DFT results

FeCo2Ni2Pt [Amm2], Amm2 ordering, 57% unlike pairs | PET-OMat-S (machine-learned potential) | configurational energy (Cm ordering taken as zero) -0.659 meV per atom
Mg2Y2Rh4SnSi3 [C2/m], P-1 order with 46% unlike pairs | r2SCAN+SOC (remark: doubtful: it includes the strain energy of another functional's geometry) | configurational energy (Cm ordering taken as zero) -6.135 meV per atom